Computed values

Compound	System	Method	Remark	Result
polar orthorhombic (Pca21) ZrO2 with Ba on 6.25% of the cation sites and compensating vacancies on 3.12% of the O sites	(001)-oriented film at 0% biaxial strain, single Zr30Ba2O62 special quasirandom structure	DFT (LDA)	not checked against measurements	a lattice parameter 5.254 Å; lattice constant b 5.012 Å; lattice constant c 5.087 Å
the reaction acac* + CH3OH* → Hacac* + CH3O* on Ru(10-11)	Hacac: acetylacetone (enol), acac: acetylacetonate	rev-vdW-DF2	this method missed its lab check	barrier height from the separately adsorbed reactants 0.49 eV
HfCl4 adsorbed on fluorinated monoclinic ZrO2(001), with 7.5 bridging F per nm²	coverage 0.93 per nm², intact	r2SCAN+rVV10	not checked against measurements	E_ad (negative values indicate attraction to the surface) -2.41 eV
clean Mo(110) surface	surface Mo atom (bonded to 10 Mo, and to 2 C of the adsorbate; level with the adsorbate-free surface's top heavy atom) beside intact adsorbed W(CO)6, surface concentration Γ = 0.89 nm⁻²	PBEsol ΔSCF on r2SCAN+rVV10 geometries	its lab check passed, but had no case like this; partly dissociated, with a bond stretched by over 18%	Mo 3d5/2 core-level binding energy (CLBE, Fermi-level reference, aligned to one measured peak) 227.58 eV; Mo 3d5/2 chemical shift referenced to the substrate's own Mo 3d5/2 line -0.32 eV
amorphous In-Ga-Zn oxide (In:Ga:Zn = 3:1:2)	O atom (bonded to 1 In, 1 Ga and 1 Zn; to 2 In, 1 Ga and 1 Zn without the defect; 2.42 Å from the defect) at an O vacancy (charge 0; the missing O was bonded to 2 In and 1 Ga; nearest metals In at 1.5 Å, In at 1.6 Å, Ga at 2.9 Å, Ga at 3.1 Å and In at 3.4 Å)	DFT-r2SCAN	not checked against measurements; a learned potential made the glass; it may ionize in a larger cell; includes a lasting rearrangement of the glass; with the core hole its sign may differ	initial-state chemical shift of the O 1s binding energy from its mean in the defect-free film -0.08 eV; initial-state O 1s core-level binding energy shift relative to the same atom in the defect-free structure -0.48 eV
one Fe atom on suspended single-layer 1T-PtS2 with a closest-spaced pair of V_S, one per face	-	HSE06+rVV10 on r2SCAN+rVV10 geometries	not checked against measurements; the empty opening is metastable; leaving the opening costs more	permeation barrier across the sheet, referenced to the landing site 1.04 eV
an O vacancy in amorphous InGaZnO4 of low density (5.24 g/cm³)	mean over sites	HISS + transition-state theory with r2SCAN prefactors	a learned potential made the glass; not checked against measurements; in r2SCAN it would probably ionise first at most sites; a larger cell would probably lower r2SCAN's barrier at most sites	common logarithm of the vacancy jump frequency in s⁻¹ over the lowest barrier, charge state 0, at 100 °C -9.8; common logarithm of the vacancy jump frequency in s⁻¹ over the lowest barrier, charge state 0, at 250 °C -3.1; common logarithm of the vacancy jump frequency in s⁻¹ over the lowest barrier, charge state 0, at 400 °C 0.7
clean Co(0001) surface	reaction [C2H5O]* + Hf(NMe2)4 → NMe2* + [C2H5O]Hf(NMe2)3 (Hf(NMe2)4 = tetrakis(dimethylamido)hafnium) at a full inhibitor layer of ethanol (bound by EtOH → C2H5O* + ½ H2; 5.4 per nm²), less one molecule per cell,, slab cell with a surface area of 1.47 nm²	optB88-vdW//r2SCAN+rVV10	not checked against measurements; the reference layer relaxed to a lower form	overall energy change of reaction from isolated reactants to isolated products -0.13 eV
antipolar Pbca HfO2 co-doped with 6.25% La and 6.25% Al on the cation sublattice and charge-compensated by 3.12% vacancies on the O sublattice	fully relaxed, single Hf28La2Al2O62 SQS	DFT-r2SCAN	not checked against measurements; the polar phase is strongly distorted	relative energy (polar Pca2_1 phase = 0) -3.7 meV per formula unit
amorphous Ga-Zn oxide (Ga:Zn = 5:1)	O atom (neighbours Ga at 1.80 Å (which has 4 O), Ga at 1.83 Å (3 O); 2.72 Å from the defect) at an O vacancy holding one H (charge 0; as H on metal; the missing O was bonded to 3 Ga; nearest metals Ga at 1.7 Å, Ga at 1.9 Å, Ga at 2.1 Å, Ga at 3.4 Å and Ga at 3.5 Å)	LAK on r2SCAN geometries	a learned potential made the glass; it may ionize in a larger cell; this form is never the stable one in HSE06	atomic s spin population ρ_s in the PAW sphere 0.014 electrons; p spin population ρ_p inside the atom's PAW sphere 0.076 electrons
gas-phase abstraction Ru(PhEt)(chd) + CH3 → Ru(cyclo[CH2CHCHCHCHCH])(PhEt) + CH4	PhEt: ethylbenzene, chd: 1,3-cyclohexadiene	ωB97X-D3(BJ)	-	bond length r(C–H) (reactant 1, reacting bond) 1.11 Å; Mayer bond order in reactant 1 of the C–H bond involved in the reaction 0.94; Hirshfeld charge q_Ru in reactant 1 0.32 e; Hirshfeld atomic charge of the carbon at the reaction centre in the first reactant -0.08 e
lone Ir adatom on an W-doped Ir(111) surface (1/4 of top-layer sites substituted)	-	RPBE	the same calculation in r2SCAN+rVV10 missed its lab check on metal adatoms; the added element's arrangement is assumed	adatom adsorption energy, E_ads = E(slab+atom) − E(slab) − E(atom) -5.533 eV